formula; space group; method; remark; formation energy per atom [eV per atom]
W2CrTe4Se2; P3m1; rev-vdW-DF2; -; -0.1
BaPbI; R-3m; rev-vdW-DF2; -; -1.3
HfFeAl5; P4/mmm; r²SCAN; -; -0.3
InGaAl5N7; R3m; r²SCAN+SOC; doubtful: it includes the strain energy of another functional's geometry; -1.2
Li3NbSeTe3; R3m; r²SCAN; -; -0.9
VHg; Pm-3m; RPA@PBEsol; "not the ground state; doubtful: it includes the strain energy of another functional's geometry"; 0.3
ordered Si0.25Ge0.75; P3m1; PBEsol; -; 0.0
NiIn2S4; I-4; MACE-MPA-0 (machine-learned potential); -; -0.4
AuNiAl2; P3m1; PBEsol; -; -0.2
AlSn2TaO6; Fm-3m; HSE06; doubtful: it includes the strain energy of another functional's geometry; -2.1
Hf5Ru4Co; P4/mmm; PBEsol; -; -0.7
C12H12I4CuN2; P-1; HSE06+D3(BJ); -; -0.1
Hf3Co2V2Si5; Pmm2; PBEsol; -; -0.3
CsTlMnCl4Br2; I-4m2; PET-OMat-S (machine-learned potential); -; -1.3
Pd6In; R-3; r²SCAN; -; -0.2
Ru7Mo3; P-6m2; PET-OMat-S (machine-learned potential); -; 0.0
Zn2LuSbO6; C2/m; r²SCAN; -; -2.2
RuCo; Pmma; r²SCAN; -; 0.2
Ti2W2Cu3; P3m1; PBEsol; -; 0.0
La2Zr2SiO9; C2/m; SevenNet-l3i5+D3(BJ) (machine-learned potential); -; -3.3
FePtNi2; P4/mmm; LDA; doubtful: it includes the strain energy of another functional's geometry; -0.1
CuAl6Sb2; P-62m; PBEsol; -; 0.1
Ga3PBi2; P4/mmm; HSE06; -; 0.2
La3Cd2Sn4; C2/m; PBEsol; -; -0.6
Hf2V2CN3; Cmmm; PET-OMat-S (machine-learned potential); -; -1.2
Ag2ScAsSe4; Imma; PBEsol; -; -0.6
TiNb2In; P42/mmc; PET-OMat-S (machine-learned potential); -; 0.0
TiIn2AlO6; R3; LDA; doubtful: it includes the strain energy of another functional's geometry; -2.6
B5PAs2Sb2; Imm2; PET-OMAD-S (machine-learned potential); -; 0.1
Co3Zn2B2; Cmmm; MACE-MPA-0 (machine-learned potential); -; -0.2
Mo3Ir2Ni; P-6m2; vdW-DF-C09; doubtful: it includes the strain energy of another functional's geometry; -0.1
Cu3AsSeS3; Aem2; vdW-DF2; doubtful: it includes the strain energy of another functional's geometry; -0.2